{"compound": "Li4V5O8(AsO4)3", "space_group": "Pm", "method": "DFT-HSE06", "calculated band gap [eV]": 3.07}
{"compound": "CsIrS2", "space_group": "R-3m", "method": "DFT-HSE06", "calculated band gap [eV]": 2.27}
{"compound": "Rb2Pt3Se4", "space_group": "R-3m", "method": "HSEsol", "calculated band gap [eV]": 2.24}
{"compound": "Cs2BiAuF6", "space_group": "Fm-3m", "method": "DFT-HSE06", "calculated band gap [eV]": 2.73}
{"compound": "Re2Ru5B13", "space_group": "P-6m2", "method": "DFT-r2SCAN", "calculated band gap [eV]": 0.00}
{"compound": "Ta2N3", "space_group": "P-4m2", "method": "DFT-PBE", "calculated band gap [eV]": 0.00}
{"compound": "KNiO3", "space_group": "P63/mmc", "method": "DFT-r2SCAN", "calculated band gap [eV]": 0.00}
{"compound": "sudovikovite (PtSe2)", "experiment": "PtSe2 (1T, P-3m1): band gap 0.62 eV (film, bilayer, scanning tunneling spectroscopy)", "method": "DFT-HSE06", "calculated band gap [eV]": 0.00}
{"compound": "Na2NiSe2", "space_group": "Cmc21", "method": "DFT-HSE06", "calculated band gap [eV]": 1.93}
{"compound": "P2H4Cl2", "space_group": "C2/m", "method": "r2SCAN+D4", "calculated band gap [eV]": 2.63}
{"compound": "TiVNi2Si2", "space_group": "Pmn21", "method": "DFT-HSE06", "calculated band gap [eV]": 0.00}
{"compound": "Li2GeN2", "space_group": "P21/c", "method": "DFT-HSE06", "calculated band gap [eV]": 4.23}